Ca$_2$Ir$_4$GaSi$_3$ [P$\bar{4}$m2, #115]
functional: AM05
formation energy: -0.84 eV/atom

ordered SrTe$_{0.5}$Se$_{0.5}$ [P4/mmm, #123]
functional: GW (G₀W₀@HSE06)
calculated band gap: 2.10 eV

LiH$_3$NBr [P2$_1$, #4]
functional: DFT-r2SCAN
remark: doubtful
hole mass (harmonic mean over directions): 2.729 m_e

BaLi$_2$GeSSe$_3$ [P1, #1]
functional: SevenNet-l3i5+D3(BJ) (machine-learned potential)
formation energy: -1.23 eV/atom